DFT results

aqueous-phase oxidation of GeF3-SnH3 (a model cluster for GeSn) with H2O2 at the Ge-Sn bond, 3 further explicit waters, etchant at 1 mol/L, multistep oxidation | ωB97M-V/SMD//B3LYP-D4 (remark: this method missed its lab check) | Gibbs energy of the fourth transition state relative to the separated reactants (Ge-O forms and O-O breaks, 25 °C) 95.6 kJ/mol
the reaction Ni(tmeda)Cl2* → NiCl2* + tmeda* on Ni/Si-terminated NiSi(111) precovered with 7.8 Ni per nm², 1.54 nm² cell, tmeda: tetramethylethylenediamine | harmonic transition-state theory on RPBE//rev-vdW-DF2 (remark: the path may rise further; only an estimate, as no saddle converged; may be too fast, as any rise to the separated fragments isn't counted; may be bound too weakly, as this method favours another spin) | log10 of the reaction probability per incident gas molecule at 300 °C -1.4